Simulation summary

With DFT-HSE06, we obtain for CuBF4 (space group I-4) a formation energy of -2.42 eV/atom. Calculations on InZr2N2 (space group P4/nmm) with DFT-r2SCAN yield a formation energy of -1.48 eV/atom.